Calculated properties

| Formula | Symmetry | Theory | Remark | Resistivity at 300 K [μΩ cm] |
|---|---|---|---|---|
| GeLuTe | #129 | PBEsol | - | 32 |
| Sr2RhGa | R3m | PBEsol | - | 26 |
| C2N2TaTi3 | #156 | PBEsol | - | 32 |
| Lu-Pt-Ag compound Lu2PtAg | #123 | PBEsol | - | 18 |
| C4Mo2SiV | #156 | PBEsol | - | 86 |
| Ca4SnAs | P4/mmm | r2SCAN | - | 52 |
| Ti4CoP (titanium cobalt phosphide) | #97 | PBEsol | doubtful | 181 |
| W-Zn compound WZn | #11 | PBEsol | - | 15 |